{"formula": "H-terminated Si(110)", "case": "reaction CH3(g) + H* → CH4(g) (abstraction by a radical) at a surface Si atom, 1.25 nm² cell", "xc": "r²SCAN+rVV10", "remark": "not checked against measurements", "energy change on reactant adsorption (adsorbed minus separated) [eV]": -0.11, "reaction energy from separated reactants to separated products [eV]": -1.18, "energy of the adsorbed products relative to the separated reactants, prior to desorption [eV]": -1.28, "ΔE for desorption of the volatile product [eV]": 0.10}
{"formula": "amorphous SiO2 with 4.1 OH per nm²", "case": "etch step (*O)2SiF2 + HF(g) → (*O)SiF3 + *OH (HF breaking the Si-O back bond; once the site has reacted with 1 HF), at a site where one Si atom starts bonded to F at 1.57, F at 1.58, O at 1.59, O at 1.61 Å, 1.45 nm² cell", "xc": "HSE06-D3(BJ)//r²SCAN+rVV10", "remark": "not checked against measurements; one patch of a glass that a learned potential made; one site of one small amorphous model; the surface is metastable, as it has a lower form", "energy of adsorption before the reaction step (negative if bound) [eV]": -0.61, "energy of reaction, separated reactants to product [eV]": -0.58}